First-principles data

| formula | space group | system | method | remark | result |
|---|---|---|---|---|---|
| TaMoSe4 | Pmma | sheet, 3 layers | vdW-DF2 | - | workfunction 5.90 eV |
| C₂Hf₅N₄Ti | P3̄m1 | neutral hafnium vacancy defect (Vac_Hf) (site 1 of 3), 36-atom cell, chemical potentials of the pure elements | PBEsol | - | formation enthalpy 5.67 eV |
| In₆Pd₅ | C2/m | neutral indium vacancy defect (Vac_In) (13-fold site), 33-atom supercell, Pd-rich conditions | SG4 | doubtful: it includes the strain energy of another functional's geometry | formation enthalpy 0.81 eV |
| Ag₂AuIn | I4̄m2 | - | MS1 | doubtful: it includes the strain energy of another functional's geometry | E_f -0.14 eV/atom |
| Ge₂Ru₂Sr(010) surface | Fddd | 7.8 Å thick | r2SCAN+SOC | - | E_surf 1.68 J m⁻² |
| InZn₃(001) surface | Cmcm | 8.4 Å thick | PBEsol | - | DOS near EF (about ±0.2 eV) 0.329 states/eV per atom |
| F₆Fr₂RhTl | Fm3̄m | - | PET-MAD-S 1.6 (machine-learned potential) | - | bulk elastic modulus 40 GPa |
| HgMnO₃ | R3̄ | neutral mercury vacancy defect (Vac_Hg), 40-atom cell, chemical potentials of the pure elements | r2SCAN+rVV10 | - | formation enthalpy 2.63 eV |
| In6P2As3Sb | P1 | Se substituting for P (site 1 of 2), 1 in 4 | BEEF-vdW | doubtful: it includes the strain energy of another functional's geometry | ΔE_sub -0.39 eV |
| Al₅Mn₂Sc(100) surface | I4/mmm | 9.8 Å thick | PBEsol | - | DOS near EF (about ±0.2 eV) 0.630 states/eV per atom; spin polarization near EF -10.29 %; maximum site-projected spin moment 3.089 μ_B |
| ordered In₀.₆₂₅Al₀.₃₇₅As | P222 | neutral aluminum vacancy defect (Vac_Al) (site 2 of 2), 32-atom cell, chemical potentials of the pure elements | r2SCAN | - | formation enthalpy 4.32 eV |
| rock-salt GaP | Fm-3m | (001) surface, 5.1 Å film | PBEsol+D3(BJ) | - | DOS near EF (about ±0.2 eV) 0.624 states/eV per atom |
| AlNaSe₂(110) surface | I4̄2d | 11.7 Å thick | HSE06 | - | E_surf 0.44 J m⁻² |
| Ca₅Se₆Sr | C2/m | substitutional chlorine impurity at the selenium site (Cl_Se) (site 1 of 2), 1/18 substitution | r2SCAN+rVV10 | doubtful | ΔE_sub 0.54 eV |
| ordered HfS₁.₆Se₀.₄ | C2/m | isolated sheet, number of layers: 1 | r2SCAN+rVV10 | - | E_f -1.74 eV/atom |
| As₂Cu₂LaSr | P3̄m1 | - | SG4 | - | DOS near EF (about ±0.4 eV) 0.365 states/eV per atom |